DFT results

Task: estimate the r2SCAN+rVV10 result for the (110) surface plane of orthorhombic MoCoGe₄ [Pmc2₁] (9.5 Å film) (remark: doubtful: it includes the strain energy of another functional's geometry).
Answer: surface energy per unit area 1.46 J/m²

Q: What does DFT (PBEsol) give for the (001) surface plane of monoclinic Pd₂Ag₅ [C2/c] (7.3 Å film)?
A: The surface energy per unit area is 1.45 J/m².

Task: estimate the r2SCAN+SOC result for the (010) surface plane of orthorhombic Cd₃Se₂Te [Imm2] (6.6 Å film) (remark: doubtful: it includes the strain energy of another functional's geometry).
Answer: surface energy per unit area 0.38 J/m²

Q: What does SevenNet-l3i5 (machine-learned potential) give for the (110) surface of CsVCl6 [F-43m] (14.2 Å film)?
A: The surface energy per unit area is 0.04 J/m².

Q: What does HSE06 hybrid DFT give for the (100) surface plane of monoclinic Co₂Pt₂Ni₃ [C2/m] (12.0 Å film) (remark: doubtful: it includes the strain energy of another functional's geometry)?
A: The surface energy per unit area is 1.75 J/m².

Task: estimate the r2SCAN+SOC result for the (100) surface plane of tetragonal Ag₂Al [P4/nmm] (8.6 Å film).
Answer: surface energy per unit area 1.03 J/m²

Q: What does PET-MAD-S 1.6 (machine-learned potential) give for the (110) surface of Sc3TiIr4 [P4/mmm] (6.6 Å film)?
A: The surface energy per unit area is 2.12 J/m².

Task: estimate the DFT (PBEsol) result for the (11-20) surface of Ru2Ni3Cu2 [R-3m] (3.9 Å film).
Answer: surface energy per unit area 2.55 J/m²

Q: What does DFT (PBEsol) give for the (010) surface plane of monoclinic ScInAlN₃ [C2/c] (9.3 Å film)?
A: The surface energy per unit area is 2.21 J/m².

Q: What does vdW-DF-cx give for the (100) surface plane of tetragonal Ca₂ZnN₂ [I4/mmm] (7.1 Å film) (remark: doubtful: it includes the strain energy of another functional's geometry)?
A: The surface energy per unit area is 1.40 J/m².

Q: What does PET-OMat-S (machine-learned potential) give for the (100) surface of Ir2NiO6 [P42/mnm] (6.6 Å film)?
A: The surface energy per unit area is 1.56 J/m².

Task: estimate the DFT-LDA result for the (110) surface plane of tetragonal Y₅Cu₄Ga [P4/mmm] (4.9 Å film) (remark: doubtful: it includes the strain energy of another functional's geometry).
Answer: surface energy per unit area 1.27 J/m²